Computed values

Crystal, Space group, System, Theory, Computed VBM–CBM gap [eV]
trigonal Mo1 Se1 Te3 Zr1, "P3m1, No. 156", shear strain of +0.75% between the [11-20] and [0001] directions, rVV10, 0.0
orthorhombic Fe1 Mn1 Sn1, "Pnma, No. 62", biaxially strained by -3.6% in the (001) plane, PBEsol+DMFT, 0.0
tetragonal carbon dioxide, "P4_2/mnm, No. 136", external pressure of 4 GPa, rSCAN, 7.3
orthorhombic Al2 Bi1 In1 P2, "Imm2, No. 44", lattice parameters set to InAl2P2Sb values, DFT-PBEsol, 0.0